K2LaBiTe4 (P2/m, No. 10); PBEsol; S-wave velocity of the polycrystalline material: 1.682 km s⁻¹; ΘD (elastic): 167.3 K